1. monoclinic manganese tungstate (001) in P2/c, #13, thickness t = 10.0 Å: DFT-PBEsol electron affinity 4.45 eV
2. SnGeS4 in I41/a, sheet, 2 layers: DFT (LDA) cleavage energy 0.23 J/m2
3. zinc chloride (ZnCl<sub>2</sub>) in Pna2<sub>1</sub>, (100) surface, 9.6 Å film: DFT-PBEsol electron affinity 3.86 eV
4. MnSnGe in P4/nmm, (100) surface, 10.8 Å film: DFT (LDA) (remark: not the ground state) net magnetic moment 0.84 μB/atom
5. Au2SnS3 in Cc, neutral S-on-Au antisite (site 1 of 2), 36-atom cell: DFT-PBE net spin moment of the cell 1 μB, largest spin moment on one atom 0.107 μB
6. TiNbGeSi<sub>3</sub> in C2: DFT-r2SCAN density of states within about 0.2 eV of the Fermi level 0.246 states/eV per atom
7. Zn<sub>2</sub>PBr in P3m1, atomically thin sheet, 2 layers: PBEsol+D3(BJ) (remark: doubtful) ionization energy 4.29 eV
8. beta-molybdenum monoboride in Cmcm, (001) surface, 6.1 Å film: DFT (LDA) density of states within about 0.2 eV of the Fermi level 0.663 states/eV per atom
9. L21 MnAu<sub>2</sub>Al, (110) surface, 4.5 Å film: PW91 work function 4.32 eV
10. GeSb<sub>2</sub>Se<sub>4</sub> in R3m, neutral Vac<sub>Sb</sub> defect (site 2 of 2), 28-atom cell, from the pure elements: PET-OMAD-S (machine-learned potential) (remark: doubtful: it includes the strain energy of another functional's geometry) formation energy 0.97 eV
11. InSb<sub>3</sub>Te<sub>6</sub>, neutral Te<sub>Sb</sub> defect (site 1 of 3) in a sheet, 20-atom cell, from the pure elements: DFT-r2SCAN (remark: doubtful: it includes the strain energy of another functional's geometry) formation energy 1.02 eV
12. fluorite-type CoSi2 in Fm-3m, (110) surface, 3.8 Å film: DFT (LDA) density of states within about 0.2 eV of the Fermi level 0.617 states/eV per atom
13. VNiF in R3m, (11-20) surface, 6.6 Å film: DFT-PBE work function 3.91 eV
14. Nb<sub>2</sub>GeS in Imm2, (010) surface, 3.5 Å film: DFT-PBEsol work function 4.66 eV
15. zinc-blende cadmium telluride: DFT (LDA) lattice constant a 6.386 Å, density 6.122 g/cm³, mean distance to the nearest neighbour 2.765 Å, mean distance from Cd to its 4 nearest neighbours 2.765 Å; vs experiment: a = 6.482 Å (zincblende, 298 K), density 5.85 g/cm³ (cubic)
16. ZrHfO4 in P-4m2, neutral Zr vacancy, under +1% of biaxial strain in the (001) plane, 24-atom cell, from the pure elements: DFT-PBEsol formation energy 16.47 eV